crystal & space group & system & theory & theoretical band gap [eV] \\
\hline
monoclinic La$_4$N$_2$S$_3$ & No. 15 & -3% uniaxial strain parallel to [010] & HSE & 2.61 \\